DFT results

According to r2SCAN meta-GGA, the Be_{Ga}-Sc_{Ga} complex in GaN (charge -1, atom: Be with 4 N at 1.79 to 1.88 Å, part of the defect) has a Bader charge of Be (ground state) of 1.71 e.
According to r2SCAN meta-GGA, the Beᵢ defect in ZrN (Fm-3m, No. 225) has a Bader charge of Be of 1.65 e, a magnetic moment of Be of 0 μB, a relaxation volume of 7.7 Å³, a shortest Be-N distance of 1.78 Å and a shortest Be-Zr distance of 2.27 Å.
At the r2SCAN meta-GGA level, vacancy-mediated migration of beryllium in TiB₂ (P6/mmm, No. 191) (on Ti's site, paired with a vacancy of Ti) shows a Bader charge of Be (at the transition state) of 1.58 e, a magnetic moment of Be (at the transition state) of 0 μB, a relaxation volume (at the transition state) of 1.9 Å³, a shortest Be-B distance (at the transition state) of 1.99 Å and a shortest Be-Ti distance (at the transition state) of 2.52 Å.
At the r2SCAN meta-GGA level, the Be_{Mo} defect in Mo₂C (Pbcn, No. 60) shows a Bader charge of Be of 1.49 e, a magnetic moment of Be of 0 μB, a relaxation volume of -4.5 Å³ and a shortest Be-C distance of 1.93 Å.
At the r2SCAN meta-GGA level, vacancy-mediated migration of beryllium in RuSi (Pm-3m, No. 221) (on Ru's site, paired with a vacancy of Ru) shows a Bader charge of Be (at the transition state) of 1.53 e, a magnetic moment of Be (at the transition state) of 0 μB, a relaxation volume (at the transition state) of 0.2 Å³, a shortest Be-Si distance (at the transition state) of 2.20 Å and a shortest Be-Ru distance (at the transition state) of 2.51 Å.
At the r2SCAN meta-GGA level, vacancy-mediated migration of beryllium in ScAl₃ (Pm-3m, No. 221) (on Al's site, paired with a vacancy of Al) shows a Bader charge of Be (in the lowest state) of -0.02 e, a magnetic moment of Be (in the lowest state) of 0 μB, a relaxation volume (in the lowest state) of -6.2 Å³, a shortest Be-Al distance (in the lowest state) of 2.83 Å and a shortest Be-Sc distance (in the lowest state) of 2.86 Å.
According to r2SCAN meta-GGA, vacancy-mediated migration of beryllium in Ni₃Si (Pm-3m, No. 221) (on Ni's site, paired with a vacancy of Ni) has a Bader charge of Be (at the transition state) of 1.53 e, a magnetic moment of Be (at the transition state) of 0 μB, a relaxation volume (at the transition state) of -3.3 Å³, a shortest Be-Ni distance (at the transition state) of 2.30 Å and a shortest Be-Si distance (at the transition state) of 2.54 Å.
At the r2SCAN meta-GGA level, Be on Ga's site next to Hf on Ga's site in beta-Ga2O3 (C2/m) (charge 0, on the Ga site with 6 O at 1.94 to 2.08 Å and the Ga site with 4 O at 1.84 to 1.87 Å, atom: Be with 4 O at 1.63 to 1.74 Å, part of the defect) shows a Bader charge of Be (ground state) of 1.75 e.